First-principles data

We ran r2SCAN+rVV10 on In1 K1 O1 in C2/m, monoclinic and found that its net magnetization is 0.00 Bohr magnetons per atom. We ran r²SCAN on Ba1 Cu4 Se3 in Cmcm, orthorhombic and found that its net magnetization is 0.00 Bohr magnetons per atom. When Ac1 Bi2 Ni2 in P4/nmm, tetragonal is calculated with r²SCAN, the net magnetization is 0.00 Bohr magnetons per atom. When In4GeSiS4 in P21/m is calculated with HSE, the net magnetization is 0.00 Bohr magnetons per atom. We ran r2SCAN+rVV10 on SbI3 in Cc and found that its net magnetization is 0.00 Bohr magnetons per atom. When B1 Li1 Mg1 O3 in P63/m, hexagonal is calculated with r²SCAN, the net magnetization is 0.00 Bohr magnetons per atom. When Hf7O10F8 in P21/m is calculated with HSE, the net magnetization is 0.00 Bohr magnetons per atom. We ran r²SCAN on SnMoO4 in P213 and found that its net magnetization is 0.00 Bohr magnetons per atom. When Sr2Pd2In in C2/c is calculated with r²SCAN, the net magnetization is 0.00 Bohr magnetons per atom. We ran r2SCAN+rVV10 on Be2 Ge1 Se4 in I-4, tetragonal and found that its net magnetization is 0.00 Bohr magnetons per atom. We ran optB86b-vdW on Ca2In3I7 in Immm and found that its net magnetization is 0.00 Bohr magnetons per atom. When Na2LiAlF6 in I4122 is calculated with r2SCAN+rVV10, the net magnetization is 0.00 Bohr magnetons per atom. When Cl6 K1 Sb1 in R-3m, rhombohedral is calculated with r2SCAN+rVV10, the net magnetization is 0.00 Bohr magnetons per atom. We ran r2SCAN+rVV10 on CdAlF5 in Immm and found that its net magnetization is 0.00 Bohr magnetons per atom. We ran GGA-PBEsol on Ba1 Bi1 Pd1 Sb1 in Cmcm, orthorhombic and found that its net magnetization is 0.00 Bohr magnetons per atom. When Ca1 Ge1 I4 La2 in P-3m1, trigonal is calculated with r2SCAN+rVV10, the net magnetization is 0.00 Bohr magnetons per atom. When Heusler Cu2MnIn is calculated with r²SCAN, the net magnetization is 1.00 Bohr magnetons per atom. Measurements on it find a saturation moment per atom of 1 μB. We ran r2SCAN+rVV10 on Cs2 Sn1 Te4 Zr1 in Ama2, orthorhombic and found that its net magnetization is 0.00 Bohr magnetons per atom. We ran GGA-PBEsol on H2 Sc3 Si3 in Cmcm, orthorhombic and found that its net magnetization is 0.00 Bohr magnetons per atom. We ran r²SCAN on Cl6 Mg1 O4 Tb4 in P-3m1, trigonal (remark: 4f moments left out) and found that its net magnetization is 0.00 Bohr magnetons per atom. We ran HSE on As3 Cu1 Ga4 S2 in I-4m2, tetragonal and found that its net magnetization is 0.00 Bohr magnetons per atom. We ran r²SCAN on K2 O4 Sc1 Y1 in P2/m, monoclinic and found that its net magnetization is 0.00 Bohr magnetons per atom. We ran r²SCAN on B4 Mg1 Ru1 in Cmmm, orthorhombic and found that its net magnetization is 0.00 Bohr magnetons per atom. We ran r²SCAN on Li1 Mn2 Ni2 P12 in P21/m, monoclinic and found that its net magnetization is 0.05 Bohr magnetons per atom.